DFT results

Compound, Space group, Case, Method, Remark, Result
an antiparallel bilayer of boron phosphide on WS2 sliding from AbA Ba to AbA Cb stacking, -, "sites lettered from the bottom, anions in capitals, strained to a common lattice", rev-vdW-DF2, not checked against measurements; this method probably binds layers somewhat too strongly, interlayer binding energy (in AbA Cb stacking) 22.44 meV/Å²; sliding barrier (out of AbA Cb stacking) 28.16 meV per unit cell; sliding barrier per area (out of AbA Cb stacking) 3.195 meV/Å²; sliding barrier (out of AbA Ba stacking) 0.30 meV per unit cell
a-InGaZnO4 (6.9 OH/nm²), -, "intact adsorbed Mo(CO)6, coverage 0.86 × 10¹⁴ cm⁻²", r²SCAN on r²SCAN+rVV10 geometries, "one small patch, and a learned potential made the glass; the surface is metastable, as it has a lower form", change in vacuum level on adsorption (after minus before) 0.19 eV
zincblende AlAs, F-43m, "aluminum vacancy, overall spin moment 1 μB when the defect charge is -2, 0 μB when it is -3", DD-r²SCAN, "such barriers missed their lab check, and real ones can be far lower", "classical electron trapping barrier from configuration-coordinate potential energy curves, defect charge -2 before capture 0.16 eV; Marcus barrier for electron capture in charge state -2 0.20 eV; nonradiative hole capture barrier in the Marcus approximation, charge state -3 before capture 1.04 eV"
Mg diffusion along the Σ3(112)[1-10] symmetric tilt GB in fcc Rh, -, -, GGA-PBEsol, the same calculation in r2SCAN missed its lab check, energy of substitutional Mg relative to the lowest-energy Mg configuration there 0.00 eV; energy difference between the substitutional Mg–vacancy pair on Rh sites and the most stable state of Mg there 1.24 eV; energy of the Mg interstitial/interstitialcy relative to the lowest-energy Mg configuration there 2.81 eV
SiH3SiHSiH3/Si-terminated TaSi2(10-12) with an Cl precoverage of 9.2 nm⁻², -, cell cross-section 1.53 nm^2, r²SCAN+rVV10//rev-vdW-DF2, "the same calculation in rev-vdW-DF2 missed its lab check on clean surfaces; the surface itself rearranges; the layer rearranges into a higher form than its reference, and a lower one may exist; an adsorbate has partly split; an adsorbed state may be short-lived; the layer has a lower arrangement that the search missed; may include a further rebuilding of the surface; the layer is metastable", adsorption energy penalty vs. the clean surface (positive = weaker binding) 2.13 eV
a single B adatom on Pd(100), -, -, r²SCAN+rVV10, this method missed its lab check on barriers; the saddle lies beneath the surface; the slab's magnetism may be an artefact, E_a for hopping along the fast-diffusion direction 0.913 eV
Ru2Al3, I4/mmm, "substitutional gold on the aluminum site, most stable of the symmetry-inequivalent sites", PBEsol on r²SCAN geometries, not checked against measurements, heat of solution of gold (references: bulk Au and bulk Al) 2.01 eV
cubic ZnS (F-43m) with a 6.25% In fraction on the Zn sublattice (1.6×10²¹ cm⁻³), -, "periodic dopants in the neutral charge state, lattice vectors of the r2SCAN-relaxed undoped host, spin-orbit effects omitted", r²SCAN, not checked against measurements; its carriers are neither clearly free nor bound, computed average majority-spin In s-level energy in the gap above the valence-band edge 2.58 eV; computed bottom of the majority-spin In s level in the gap above the valence band edge 2.28 eV; computed maximum energy of the majority-spin In s-derived gap states above the VBM 2.63 eV; occupancy of the majority-spin in-gap In s level 97 %; In weight of the majority-spin In s gap level 44 %
w-AlN with 6.25% Hf and 2.08% compensating vacancies on the cation sublattice, -, "biaxially strained (-1%) (0001) film, single Al44Hf3N48 SQS, coherent polarization reversal through the layered hexagonal phase", r²SCAN+rVV10, this method missed its lab check; real films switch at far lower fields, "E_c (intrinsic, max. path slope, forward) 34.4 MV/cm; intrinsic E_c from the steepest slope of the path (backward) 34.4 MV/cm"
4H-SiC, -, "substitutional palladium on the silicon site, 4H polytype, Si(h) site, q = +2, no phonon-carrier scattering, directionally averaged", HSE06 (partly with r²SCAN force constants) + T-matrix and Boltzmann transport, "the same calculation in r2SCAN missed its lab check on dopants that give free carriers; the defect's scattering is probably a little low; from a small supercell, whose images affect the defect strongly", defect concentration n_d that lowers κ_L by 10% at 300 K 1.1e+18 cm⁻³; defect concentration n_d that lowers κ_L by 50% at 300 K 4.1e+19 cm⁻³
an adatom of Zr on free-standing monolayer 2H-MoTe2, -, -, dielectric-dependent range-separated hybrid r²SCAN, -, lowest-energy charge state for a mid-gap Fermi level 1 e; upper end of the range of stable charges 2 e; minimum stable charge state -1 e
clean (110) surface of tungsten, -, "surface W atom (bonded to 10 W, and to O of the adsorbate; 0.1 Å above the adsorbate-free surface's top heavy atom) beside intact adsorbed MeSO3H, coverage 0.88 × 10¹⁴ cm⁻²", r²SCAN on r²SCAN+rVV10 geometries, "at best metastable, as a reacted form is lower", "W Bader charge (ground state) 0.28 e; net Bader charge of the core-ionized tungsten atom, core-hole charge included -0.28 e"